trigonal In6N5P (P3m1) was studied in DFT-PBEsol, where its bulk modulus equals 116 GPa.

Within PET-OMat-S (machine-learned potential), tetragonal YAg2P2 (I4/mmm) (constrained to the YNi2P2 lattice) (remark: without LO-TO splitting) is found to have a highest-frequency Γ mode without LO–TO splitting of 743 cm⁻¹.

Within HSE06@PBE, Pb2AlNbO6 (Pmm2) (+1.5% biaxial strain in the (001) plane) is found to have a theoretical Eg (direct) of 2.565 eV.

tetragonal Hf3ZrO8 (P-42m) ((001) biaxial strain, ε = -1.5%) was studied in HSE06@PBE (remark: doubtful: the step to a band edge, which was taken from another method's bands, may not hold here), where its theoretical bandgap equals 6.48 eV.